When polar orthorhombic (Pca21) Hf0.5Zr0.5O2 with Dy on 6.25% of the cation sites and compensating vacancies on 1.56% of the O sites (stress-free, one quasi-random Hf15Zr15Dy2O63 cell) is calculated with HSE06 (remark: not checked against measurements), the isotropic aggregate bulk modulus, (K_V + K_R)/2 is 207 GPa and the shear modulus (Voigt–Reuss–Hill average) is 104 GPa.
When the gas-phase proton-transfer reaction AlCl3 + N2H4 → Al(NH2NH)Cl2 + HCl is calculated with PBE0-D3(BJ)//ωB97X-D3(BJ), the enthalpy of reaction at 298 K is 42.1 kJ mol⁻¹.
When an In atom (with a share of the trapped electrons; neighbours O at 2.10, 2.14, 2.16 and 2.47 Å; nearest metal Ga at 2.65 Å; 2.58 Å from the defect) at interstitial H (charge -1; as a hydroxyl; nearest metals Zn at 2.3 Å, In at 2.5 Å, Zn at 2.5 Å, In at 2.6 Å and Ga at 2.7 Å) in amorphous oxide with a metal composition of In:Ga:Zn = 2:1:2 is calculated with LAK on r2SCAN geometries (remark: such values missed their lab check, which had only other elements; a learned potential made the glass; it may ionize in a larger cell; metals trap two of the electrons, and in HSE06 such forms are almost never as stable as charge +1; includes a lasting rearrangement of the glass), the ¹¹⁵In quadrupolar coupling constant C_Q is -321 MHz and the asymmetry parameter η of the electric field gradient tensor is 0.73.
We ran HISS on V_O near the a-HfO2/a-InGaZnO4 interface (1.1 Å into the amorphous HfO2 from interface 1, total charge +1, reaction: H in the O vacancy → the vacancy + H on a nearby anion) (remark: one path at one site in one model; an end point may not be fully relaxed; may include a change elsewhere in the stack; not checked against measurements) and found that its activation barrier in the forward direction is 2.87 eV.